Calculations on TiO2-B (+1.2% uniaxial strain along [010]) with Buckingham (force field) yield an energy relative to the unstrained structure of 1.553 meV per atom and a longitudinal stress in uniaxial tension (+) or compression (−) of 3.441 GPa.
Calculations on Pb2FeTaO6 in P4/mmm, #123 (+2% biaxial strain in the (100) plane) with MACE-MPA-0 (machine-learned potential) yield an energy relative to the unstrained structure of 9.422 meV per atom and an average in-plane stress (tensile positive) of 5.509 GPa.